interstitial H in amorphous InGaZnO4 (cooled at 3 K/ps), mean over sites; HSE06 + transition-state theory with r2SCAN prefactors (remark: a learned potential made the glass; not checked against measurements); common logarithm of the proton jump frequency in s⁻¹ from one O to another over the lowest barrier, charge state +1, at 100 °C 5.0; common logarithm of the proton jump frequency in s⁻¹ from one O to another over the lowest barrier, charge state +1, at 250 °C 7.2; common logarithm of the proton jump frequency in s⁻¹ from one O to another over the lowest barrier, charge state +1, at 400 °C 8.4